Calculated properties

MnO6Sc2Ti (P2_1/c)
functional: r2SCAN+U
mean electron effective mass: 4.00 m_e